Simulation summary

[r2SCAN+rVV10] In3SnTe4 (I4/mmm): unscreened plasma energy of free electrons = 4.78 eV, least unscreened plasma energy over polarisations = 4.57 eV, lowest plasmon = 14.18 eV, sunlight absorbed by an opaque piece = 42 %, daylight through a 10 nm film = 17 %, width of hyperbolic range = 0.00 eV